Calculated properties

interstitially dissolved H at the [001] symmetric tilt Σ5 (310) boundary in CsCl-type RuAl (one solute atom per 0.84 nm²) was studied in RPBE (remark: not checked against measurements), where its E$_{seg}$,min (bulk interstitial reference in RuAl, negative = bound) equals -0.45 eV.
A C atom (bonded to 3 H and N; C-N 1.44 Å; one of 8 alike) of gaseous tris(dimethylamido)aluminium dimer ([Al(NMe2)3]2) (isolated molecule) was studied in PBEsol ΔSCF on r2SCAN+rVV10 geometries (remark: its lab check passed, but lacked some of these elements), where its C 1s binding energy (referenced to the vacuum level, calibrated to one measured line) equals 290.78 eV and its ΔBE(C 1s) vs. gas-phase CH$_4$ (reference C bonded to 4 H) equals -0.06 eV.
Within HSE06-D3(BJ)//r2SCAN+rVV10 with a ωB97M-V cluster correction, the etch step (*Ge)(*GeH)(*Si)Si(OH) + HBr(g) → (*Ge)(*GeH)(*Si)SiBr + H2O(g) (HBr replacing OH) on Si0.5Ge0.5(100), with OH on each dimer's Si and H on its Ge, on alternate sides of the row (at the Si that starts bonded to O at 1.66, Si at 2.36, Ge at 2.40 and Ge at 2.47 Å, whose 1.66 Å bond breaks, 1.22 nm² cell) (remark: not checked against measurements; one random arrangement of the alloy) is found to have an E$_{ads}$ = E(surface + reactant) − E(surface) − E(reactant) of -0.41 eV, an overall reaction energy (isolated reactants to isolated products) of -0.35 eV, an E(adsorbed products) − E(separated reactants) of -0.73 eV and an energy required to desorb the volatile reaction product of 0.38 eV.
N_O in amorphous Ga-Zn oxide (Ga:Zn = 2:1) (at an O site originally bonded to Ga at 1.83 Å, Ga at 1.94 Å, Zn at 2.09 Å) was studied in DFT-HSE06 (remark: a learned potential made the glass; not checked against measurements, and a related check on crystals missed; a single hole may be bound too weakly; one site in one model; includes a lasting rearrangement of the glass), where its effective U of the defect equals 0.34 eV.
the Al$_3$Ta thermal ALD recipe (dose 1: Ta(CH$_3$O)$_5$, dose 2: Al(CH$_3$CH(CH$_2$)CH$_3$)3, starting surface: Al-terminated Al$_3$Ta(110)) (doses: 10 Pa for 2 s then 100 Pa for 10 s, with 5 s purges) was studied in a mean-field microkinetic model on r2SCAN+rVV10//rev-vdW-DF2 (worse than guessing on published processes) (remark: this model missed its lab check; the model has no sink for the precursor's carbon, so any that stays limits growth; saturation is unsure, as dense layers rebuild the surface; the cycles deposit an excess of the co-reactant's metal, with solid Al2O3 favoured; the co-reactant alone keeps depositing its own metal), where its net growth per cycle (GPC) of Al at 300 °C equals 18000 atoms/nm², its net growth per cycle (GPC) of Ta at 300 °C equals 0.039 atoms/nm², its net growth per cycle (GPC) of Al at 400 °C equals 1.6 atoms/nm² and its net growth per cycle (GPC) of Ta at 400 °C equals 0.00 atoms/nm².
Within RPBE//r2SCAN+rVV10, the reaction Zn(dmae)2* + 2 H* (on O) → Zn vacancy holding 2 H + Zn(dmae)2(g) (dmae = 2-dimethylaminoethoxide) at a top Zn atom (originally bonded to 3 O) on bare wz-ZnO(10-10) (1.34 nm² cell) (remark: not checked against measurements; crowded by its periodic images) is found to have an energy to desorb the etch product of 1.49 eV.
Within r2SCAN on HSE06 geometries, substitutional cadmium (Cd$_{\mathrm{Si}}$) in diamond cubic elemental silicon (charge -1, spin 1/2, about Cs symmetry, nucleus: Si with 4 Si at 2.35 to 2.36 Å, 3.72 Å from the atom with the most spin) (remark: sensitive to the k-mesh; the isotropic part lacks core polarization) is found to have an isotropic part of the ²⁹Si hyperfine tensor of -21.2 MHz and an axial component b of the ²⁹Si hyperfine tensor (A∥ = a + 2b) of -4.34 MHz.
the gas-phase dissociation EtCOMe → CH3CO + C2H5 (parent molecule: 2-butanone) was studied in PBE0-D3(BJ)//ωB97X-D3(BJ) (remark: not checked against measurements), where its D_0 equals 3.43 eV.
CaCu$_2$Ge$_2$ [I4/mmm] (r2SCAN structure) was studied in DFT-r2SCAN, where its areal ballistic conductance for transport normal to the (001) plane equals 0.691 ×10¹⁵ S/m², its areal ballistic conductance for transport normal to the (100) plane equals 0.541 ×10¹⁵ S/m², its areal ballistic conductance for transport normal to the (110) plane equals 0.541 ×10¹⁵ S/m², its areal ballistic conductance for transport normal to the (101) plane equals 0.573 ×10¹⁵ S/m² and its areal ballistic conductance for transport normal to the (111) plane equals 0.556 ×10¹⁵ S/m².
the aqueous reaction HBr + Ga(OH)2(SbH2)(H2O) → GaBr(OH)2(H2O) + SbH3 (undissociated molecules at 1 mol/L in pure water, no explicit solvent) was studied in PBE0-D3(BJ)/SMD//B3LYP-D4 (remark: checked against only a few measurements), where its Δ$_r$G(25 °C) equals -66.6 kJ/mol.
Hafnium-site iron (Fe$_{\mathrm{Hf}}$) in monoclinic hafnium dioxide [P2$_1$/c] (net spin 6 μB at charge +2 and 5 μB at charge +1) was studied in DFT-HSE06 (remark: the same atoms are lower as another defect; the spin is unsure; the host also self-traps holes; such barriers missed their lab check, and real ones can be far lower), where its classical hole capture barrier at charge +1 from the configuration coordinate diagram equals 0.15 eV.
Within ωB97M-V/SMD//B3LYP-D4 with no outer waters, the aqueous [Bi(C$_6$H$_5$N$_3$)(OH)(H$_2$O)$_6$]²⁺ ion (distorted dodecahedral, singlet, ligand bound by 1 ring N, protonated at ring N; ligand, in any protonation state: benzotriazole) is found to have an IAO partial charge of Bi of 1.77 e, an intrinsic atomic orbital charge on the benzotriazole ligand of 0.14 e, a mean q$_{IAO}$ per H₂O ligand of 0.11 e, an OH ligand charge (IAO) of -0.57 e and an IAO partial charge of the most positively charged hydrogen atom of 0.432 e.
Within HSE06-D3(BJ)//r2SCAN+rVV10 with a ωB97M-V cluster correction, the etch step (*O)3Si(OCH3) + H2O(g) → (*O)3Si(OH) + CH3OH(g) (H2O replacing OCH3) on α-cristobalite SiO$_2$ cut along the (101) plane and hydroxylated to 4.9 Q³ Si–OH groups per nm² (1.63 nm² cell) (remark: not checked against measurements) is found to have an E$_{ads}$ = E(surface + reactant) − E(surface) − E(reactant) of -0.68 eV, an overall reaction energy (isolated reactants to isolated products) of 0.13 eV, an E(adsorbed products) − E(separated reactants) of -0.52 eV and an energy required to desorb the volatile reaction product of 0.66 eV.
Within PBEsol + transition-state theory with r2SCAN vibrations, Pd$_2$Al$_3$ [P-3m1] (0.2 at.% excess Al) (remark: the same calculation in r2SCAN missed its lab check on diffusion in compounds; a lower path may exist) is found to have an Arrhenius activation energy of the c-axis mass-transport diffusion coefficient of Pd (not the tracer coefficient) at 300 °C of 2.98 eV, a log10 D_Pd (cm²/s) at 100 °C, ∥ c, net transport, not tracer of -42.5, a log10 D_Pd (cm²/s) at 300 °C, ∥ c, net transport, not tracer of -28.2 and a log10 D_Pd (cm²/s) at 400 °C, ∥ c, net transport, not tracer of -24.4.
Within DFT-HSE06, silicon-site chromium (Cr$_{\mathrm{Si}}$) in 4H-carborundum (4H polytype, charge -2, spin 2, on the quasi-cubic site of Si, about C3v symmetry, nucleus: Si with 4 C at 1.81 to 1.90 Å, 3.08 Å from the atom with the most spin, mean of 6 alike) (remark: the isotropic part lacks core polarization) is found to have an isotropic part of the ²⁹Si hyperfine tensor of -10.3 MHz and an axial component b of the ²⁹Si hyperfine tensor (A∥ = a + 2b) of -0.43 MHz.
Within r2SCAN+rVV10//rev-vdW-DF2, the reaction NH3* → NH2* + H* on Mo(110) precovered with 2.7 N(CH3)2 per nm² (1.12 nm² cell) (remark: not checked against measurements) is found to have a Δ$_r$E for separately adsorbed species of -1.20 eV.
Within r2SCAN+rVV10, B-doped wurtzite AlN with B on 4.17% of cation sites ((0001) film at +1% biaxial strain, one quasi-random Al46B2N48 cell) is found to have a volume per cation of 20.61 Å^3, an axial ratio of 1.578, a mean dimensionless internal parameter, u of 0.3841 and an average in-plane stress (positive = tensile, negative = compressive) of 4.7 GPa.
Within CCSD(T)//ωB97X-D3(BJ), the gas-phase EI fragmentation pathway SnF$_2$ + e⁻ → SnF + F⁺ + 2e⁻ (remark: not checked against measurements) is found to have a thermodynamic threshold (T = 0 K) of 22.59 eV.
Within DFT-r2SCAN, zinc-site lithium (Li$_{\mathrm{Zn}}$) in IGZO [R3m] (remark: this charge state isn't settled) is found to have an on-site magnetic moment of Li in the +2 charge state, integrated over the PAW sphere of 0.00 Bohr magnetons.
Within transition-state theory on optB88-vdW//r2SCAN+rVV10 (no better than guessing on published processes), the initial uptake of (2,4-dimethylpentadienyl)(ethylcyclopentadienyl)ruthenium after the inhibitor trimethoxy(propyl)silane (100 Pa; a full layer wherever it stays) on uncovered Ru(0001) compared with a SiOCH surrogate, methylated amorphous SiO$_2$ carrying 2.8 Si-bound CH$_3$ and 1.4 OH per nm² (precursor at 10 Pa) (remark: r2SCAN+rVV10 missed its lab check on sticking probabilities; first steps on ideal surfaces, not a film's selectivity; one patch of a glass that a learned potential made; the slab may have a lower form; this approach missed its lab check on selectivity; uptake on Ru(0001) may be too high; uptake on SiOCH may be too low) is found to have a log10 uptake rate on Ru(0001) minus log10 uptake rate on SiOCH at 250 °C of -6.5 and a log10 uptake rate on Ru(0001) minus log10 uptake rate on SiOCH at 350 °C of -5.8.
Within r2SCAN+rVV10, one W atom on free-standing monolayer 1H-WSe2 with one Se vacancy in the upper face (where it lands from below) (remark: this method missed its lab check) is found to have a z coordinate relative to the sheet's mid-plane of -3.27 Å.
Within BEEF-vdW on rev-vdW-DF2 geometries, an ordered monolayer of the thiol C6H6S (R-SH → RS* + H*, R = phenyl, H* on a surface anion) on (-111) face of bare monoclinic ZrO$_2$ (2.25 molecules per nm², 1 per cell) (remark: this kind of calculation missed its lab check; such changes were mostly too negative) is found to have a work function shift ΔΦ on coating (vacuum-level step, excluding band bending) of -0.43 eV.
Within r2SCAN-D4//ωB97X-D3(BJ), gaseous GeClBr (name: bromochlorogermylene) (remark: this method's mean absolute error is over its lab check's limit) is found to have an IP_vert of 9.99 eV.
gaseous [MnBr2]2 was studied in ωB97M(2)//PBE0-D3(BJ) (remark: a ground state's spin is unsure), where its energy of the undecet relative to the singlet equals 7.0 kJ/mol.